| crystal | space group | system | theory | result |
|---|---|---|---|---|
| Heusler VNi$_{2}$Al | - | tin-on-aluminum substitution ($\mathrm{Sn_{Al}}$), 1 in 8 | r2SCAN meta-GGA | lattice constant a 5.780 Å; mean distance from the doped site to its 8 nearest neighbours 2.625 Å; change in volume per atom 1.651 % |
| SrSnGe (strontium tin germanide) | P3m1 | - | r2SCAN meta-GGA | lattice constant a 4.345 Å; lattice constant c 5.399 Å |
| La2Cu2O5 | Cm | F substituting for O (5-fold site), 1 in 20 | GGA-PBEsol | lattice constant a 7.681 Å; lattice constant b 15.94 Å; lattice constant c 5.319 Å; mean distance from the doped site to its nearest neighbour 2.241 Å; change in volume per atom 1.477 % |
| Zr$_{2}$TiSe$_{3}$Te$_{3}$ | Cm | - | r2SCAN+D3(BJ) | lattice constant a 14.39 Å; lattice constant b 3.809 Å; lattice constant c 9.443 Å; density 5.745 g/cm³; mean distance to the nearest neighbour 2.689 Å; β of the conventional cell 108.3 ° |